Simulation summary

| Formula | Symmetry | System | Theory | Remark | Result |
|---|---|---|---|---|---|
| tetragonal CoNi₂Si₆ | I4/mmm | - | PBE | - | DOS near EF (about ±0.2 eV) 0.172 states/eV per atom |
| Ga2Te2S | Cc | - | PET-OMAD-S (machine-learned potential) | - | Voigt–Reuss–Hill shear modulus 12.51 GPa; modulus of elasticity (Hill average) 32.10 GPa; largest normal-mode wavenumber at the simulation cell's Brillouin-zone center 316.5 cm⁻¹; νH 0.283; longitudinal sound speed in the polycrystalline material 2.875 km s⁻¹; polycrystalline transverse sound velocity 1.582 km s⁻¹ |
| orthorhombic ordered Cs₀.₅Rb₀.₅O | Imm2 | (100)-oriented surface, thickness t = 10.5 Å | r2SCAN | - | VBM depth below vacuum 2.06 eV |
| trigonal Ge₂SbGaTe₅ | P3m1 | zinc at the gallium position, site fraction 1/4 | rev-vdW-DF2 | - | substitutional energy 0.07 eV |
| WSe₂ | - | gallium at the tungsten position in a sheet, site fraction 1/12 | SevenNet-l3i5 (machine-learned potential) | - | substitutional energy 1.39 eV |
| trigonal ordered Ga₀.₅Al₀.₅N | P3m1 | -2% biaxial strain in the (0001) plane | PBEsol | - | theoretical widest band gap in the vicinity of the Fermi level 2.880 eV; theoretical energy separation between the highest filled and lowest empty states 2.880 eV |
| tetragonal RuNi | P4/mmm | (101)-oriented surface, thickness t = 6.4 Å | PBEsol | - | WF 5.15 eV |
| rhombohedral Ga₂PBi | R3m | (112̄0)-oriented surface, thickness t = 6.3 Å | PBE | doubtful: the gap is so narrow that the bands may be crossed or inverted | theoretical band-gap energy 0.03 eV |
| orthorhombic MnFeP₂ | Pmn2₁ | (010)-oriented surface, thickness t = 5.2 Å | PBEsol | - | surface formation energy 2.87 J m⁻² |
| tetragonal Cu₄BN₂Cl | P4/mmm | neutral boron vacancy, supercell size: 32 atoms | PBEsol | - | average outward relaxation of the first-neighbor shell around the defect 0.729 Å; largest atomic shift in the host crystal 0.729 Å |
| monoclinic Sc₂Y₃AlN₆ | P2/m | oxygen at the nitrogen position (next to 2 Sc and 4 Y), site fraction 1/12 | PBE | - | theoretical widest band gap in the vicinity of the Fermi level 0.324 eV; theoretical energy separation between the highest filled and lowest empty states 0.000 eV |
| trigonal ordered HgS₀.₅Se₀.₅ | P3m1 | (112̄0)-oriented surface, thickness t = 8.7 Å | PBE | - | theoretical minimum direct band gap 0.917 eV |